{"formula": "tetragonal TiZr2Ge2", "sg": "P4/mbm", "case": "with the lattice vectors of Zr2TiSi2", "xc": "DFT-r2SCAN", "density of states within about 0.2 eV of the Fermi level [states/eV per atom]": 0.905}
{"formula": "PtCu3Al4", "sg": "Im-3m", "xc": "LAK", "remark": "doubtful: it includes the strain energy of another functional's geometry", "energy of formation [eV per atom]": -0.41}
{"formula": "trigonal Fe2Si", "sg": "P-3m1", "case": "AFM, alternating (11-20) planes", "xc": "DFT-PBEsol", "density of states within about 0.4 eV of the Fermi level [states/eV per atom]": 0.845}
{"formula": "Mo4Ni", "sg": "Fmmm", "xc": "SOGGA", "calculated band gap [eV]": 0.00}